Computed values

According to rev-vdW-DF2, the SiHCH3* fragmentation step giving CH3* + SiH* on an Ni(111) slab has a C-Si separation at the saddle point for the dissociating bond of 2.43 angstrom, an absolute value of the transition-state imaginary frequency, frozen slab of 149 cm-1, a net atomic Bader charges summed over the adsorbate in the transition state of 0.47 e and a ΔE_ZPE‡ for the forward reaction of -0.02 eV.
At the HSE level, a N self-interstitial complexed with the H interstitial in wurtzite AlN (P63mc) (net charge -1, electron spin 1/2, roughly Cs local symmetry) (remark: this charge is never the stable one) shows a total aluminum spin population of 0.04 electrons, a total hydrogen spin population of 0.06 electrons and a total nitrogen spin population of 0.90 electrons.
According to HSE06 on r2SCAN geometries, an O atom (bonded to 2 In and 2 Zn; 3.05 Å from the defect) at interstitial H (charge -1; as H on metal; nearest metals Zn at 1.7 Å, Zn at 1.8 Å, Zn at 2.7 Å, Zn at 3.1 Å and Zn at 3.2 Å) in amorphous In-Ga-Zn oxide (In:Ga:Zn = 5:1:6) (remark: such values missed their lab check; a learned potential made the glass; usually not the lowest form at this charge) has a ¹⁷O C_Q of -2.41 MHz.
At the optB88-vdW//r2SCAN+rVV10 level, the reaction Ru(EtCp)2 → C14H17Ru* + H* (by C-H scission, with the H going to the surface's O; Ru(EtCp)2 = bis(ethylcyclopentadienyl)ruthenium) on Ru(0001)-(2×2)-O (0.25 ML, hcp sites) (slab cell with a surface area of 1.01 nm²) (remark: not checked against measurements) shows a ΔE_rxn (separated reactants → adsorbed products, surface annealed) of -1.26 eV.
At the r²SCAN level, a substitutional Si impurity at the Hf site complexed with a substitutional Al impurity at the Hf site in monoclinic HfO2 (charge state -1) shows a Bader effective charge of an individual Hf atom at a distance of 3.9 Å from the defect center of 2.64 e, a Bader effective charge of an individual O atom at a distance of 4.4 Å from the defect center of -1.29 e, a Bader effective charge of an individual Hf atom at a distance of 5.3 Å from the defect center of 2.64 e and a Bader effective charge of an individual O atom at a distance of 6.0 Å from the defect center of -1.29 e.
At the r2SCAN ΔSCF level, an O vacancy defect complexed with a substitutional F impurity at the O site in α-Al2O3 (R-3c) (charge -1, atom: O with 3 Al at 1.79 to 1.85 Å, 2.6 Å from the defect) (remark: such values missed their lab check) shows an O 1s binding energy shift with respect to the pristine bulk of -1.13 eV, an initial-state contribution to the O 1s core-level shift relative to the perfect crystal of -1.17 eV and a final-state relaxation contribution to the O 1s BE shift from the perfect-lattice value of 0.04 eV.
At the r2SCAN+rVV10 level, the reaction C2H5O* + H2 → EtOH + H* at a full inhibitor layer of ethanol (bound by EtOH + OH* → C2H5O* + H2O; 4.1 per nm²) on a-TiO2 slab with 4.1 surface OH per nm² (slab cell with a surface area of 1.46 nm²) (remark: one patch of a glass that a learned potential made) shows a dTS(H–O) of the bond formed in the reaction of 1.20 angstrom, a dTS(H–Ti) of the bond formed in the reaction of 1.94 angstrom, a transition-state distance of the cleaved H-H bond of 1.04 angstrom, a dTS(O–Ti) of the bond cleaved in the reaction of 2.13 angstrom, a lower bound on the magnitude of the imaginary vibrational frequency at the transition state of 1040 cm-1 and a zero-point energy correction to the transition-state energy relative to the separated reactants of 0.12 eV.
According to rev-vdW-DF2//r2SCAN+rVV10, the reaction RuO4 → RuO4* (between the inhibitors) at a full inhibitor layer of butanoic acid (bound by nPrCOOH → C4H7O2* + ½ H2; 6.1 per nm²), less one molecule per cell, on bare Cu(111) (1.48 nm² cell) (remark: not checked against measurements; the adsorbed precursor is ionized, so this holds only at about one per cell; the inhibitors move aside, over an unknown barrier; the top may be a constrained point on the way into the layer) has an energy barrier with respect to the adsorbed state of 0.29 eV.